Calculations on interstitial Cr in ferroelectric LiNbO3 (R3c) with r2SCAN (remark: the guest may have taken a host atom's site) yield a Q_Bader(Cr), q = +6 of 2.29 e, a Q_Bader(Cr), q = +5 of 2.21 e, a Q_Bader(Cr), q = +4 of 2.09 e and a Q_Bader(Cr), q = +3 of 1.88 e. With r2SCAN, we obtain for Cr on Zr's site in Pb2ZrTiO6 (R3m) a Q_Bader(Cr), q = +2 of 2.23 e, a Q_Bader(Cr), q = +1 of 2.15 e, a Q_Bader(Cr), q = 0 of 2.04 e and a Q_Bader(Cr), q = -1 of 1.84 e.